Q: What does r2SCAN give for WReSi4 (space group Cmmm)?
A: The density is 10.10 g/cc, the formation energy ΔEcp relative to the most competing phases is 91 meV/atom, the cohesion energy is 5.95 eV atom⁻¹ and the density of states at the Fermi energy is 0.25 per eV per atom.

Q: What does r2SCAN give for V14Cd3C7 (space group P-3m1)?
A: The density is 6.57 g/cc, the cohesion energy is 5.54 eV atom⁻¹ and the density of states at the Fermi energy is 0.452 per eV per atom.

Task: estimate the r2SCAN result for MnReO5 (space group P-1, #2).
Answer: density 6.91 g/cc, formation energy ΔEcp relative to the most competing phases 70 meV/atom and cohesion energy 5.38 eV atom⁻¹

Q: What does r2SCAN give for CaYSi2Te6 (space group R3)?
A: The density is 4.68 g/cc, the formation energy ΔEcp relative to the most competing phases is 93 meV/atom, the cohesion energy is 3.71 eV atom⁻¹ and the density of states at the Fermi energy is 0.76 per eV per atom.

Q: What does r2SCAN give for Mn2As2O7 (space group C2/c, #15)?
A: The density is 4.45 g/cc, the formation energy ΔEcp relative to the most competing phases is 30 meV/atom and the cohesion energy is 4.56 eV atom⁻¹.

Task: estimate the r2SCAN result for Ta5Ni35CuIn5Te4 (space group Amm2).
Answer: density 10.27 g/cc, formation energy ΔEcp relative to the most competing phases 38 meV/atom, cohesion energy 4.74 eV atom⁻¹ and density of states at the Fermi energy 0.40 per eV per atom

Q: What does r2SCAN give for LiAc2AgO4 (space group P21, #4)?
A: The density is 8.49 g/cc, the formation energy ΔEcp relative to the most competing phases is 80 meV/atom and the cohesion energy is 5.45 eV atom⁻¹.

Task: estimate the r2SCAN result for Ta2NbW6Os (space group P4/mmm, #123).
Answer: density 17.83 g/cc, formation energy ΔEcp relative to the most competing phases 30 meV/atom, cohesion energy 7.97 eV atom⁻¹ and density of states at the Fermi energy 0.37 per eV per atom

Q: What does r2SCAN give for Ti4Nb4Re4Hg3 (space group I4/mmm, #139)?
A: The density is 12.30 g/cc, the formation energy ΔEcp relative to the most competing phases is 34 meV/atom, the cohesion energy is 5.32 eV atom⁻¹ and the density of states at the Fermi energy is 0.49 per eV per atom.

Task: estimate the r2SCAN result for SrNdAlGeO6 (space group P4/n, #85).
Answer: density 6.56 g/cc and formation energy ΔEcp relative to the most competing phases 20 meV/atom

Q: What does r2SCAN give for Sc6Cu17Al7 (space group Fm-3m, #225)?
A: The density is 5.95 g/cc, the formation energy ΔEcp relative to the most competing phases is 13 meV/atom, the cohesion energy is 4.23 eV atom⁻¹ and the density of states at the Fermi energy is 0.45 per eV per atom.

Q: What does r2SCAN+rVV10 give for Zn3WN4 (space group Pmn21, #31)?
A: The density is 7.50 g/cc, the formation energy ΔEcp relative to the most competing phases is -172 meV/atom and the cohesion energy is 4.53 eV atom⁻¹.

Q: What does r2SCAN give for Ta2CH (space group P3m1)?
A: The density is 14.29 g/cc, the formation energy ΔEcp relative to the most competing phases is -8 meV/atom, the cohesion energy is 7.00 eV atom⁻¹ and the density of states at the Fermi energy is 0.25 per eV per atom.

Task: estimate the r2SCAN result for Zr16PbC8BiTe6 (space group Amm2, #38).
Answer: density 7.75 g/cc, formation energy ΔEcp relative to the most competing phases 27 meV/atom, cohesion energy 6.29 eV atom⁻¹ and density of states at the Fermi energy 0.26 per eV per atom

Task: estimate the r2SCAN result for CdZnSeS (space group P3m1, #156).
Answer: density 4.99 g/cc, formation energy ΔEcp relative to the most competing phases 41 meV/atom and cohesion energy 2.84 eV atom⁻¹

Q: What does r2SCAN give for ZnTa27WSi8N40 (space group P-6m2, #187)?
A: The density is 11.64 g/cc, the formation energy ΔEcp relative to the most competing phases is 71 meV/atom, the cohesion energy is 7.12 eV atom⁻¹ and the density of states at the Fermi energy is 0.07 per eV per atom.

Task: estimate the r2SCAN result for La15TcO16Se4S8 (space group Pmm2, #25).
Answer: density 5.57 g/cc, formation energy ΔEcp relative to the most competing phases 67 meV/atom and cohesion energy 6.26 eV atom⁻¹

Task: estimate the r2SCAN result for FeNi2Te (space group I4/mmm).
Answer: density 7.43 g/cc, formation energy ΔEcp relative to the most competing phases 29 meV/atom, cohesion energy 4.19 eV atom⁻¹ and density of states at the Fermi energy 0.40 per eV per atom

Task: estimate the HSE06 result for Ba2HoGaSe5 (space group Cmc21).
Answer: density 5.64 g/cc and formation energy ΔEcp relative to the most competing phases 8 meV/atom

Q: What does r2SCAN give for Mg6Pd5HfBr36 (space group P321, #150)?
A: The density is 4.33 g/cc, the formation energy ΔEcp relative to the most competing phases is 2 meV/atom and the cohesion energy is 2.75 eV atom⁻¹.

Task: estimate the r2SCAN+U result for Fe9O10 (space group P-1).
Answer: density 5.38 g/cc and formation energy ΔEcp relative to the most competing phases 48 meV/atom

Q: What does r2SCAN give for Y2Tc3Ga (space group P63/mmc, #194)?
A: The density is 8.16 g/cc, the cohesion energy is 5.32 eV atom⁻¹ and the density of states at the Fermi energy is 0.618 per eV per atom.

Task: estimate the PBEsol result for MgSiTe3 (space group P-1, #2).
Answer: density 5.17 g/cc, formation energy ΔEcp relative to the most competing phases 71 meV/atom and density of states at the Fermi energy 0.71 per eV per atom

Q: What does r2SCAN give for Sc6WC6 (space group R-3, #148)?
A: The density is 5.06 g/cc, the formation energy ΔEcp relative to the most competing phases is 49 meV/atom, the cohesion energy is 6.55 eV atom⁻¹ and the density of states at the Fermi energy is 0.23 per eV per atom.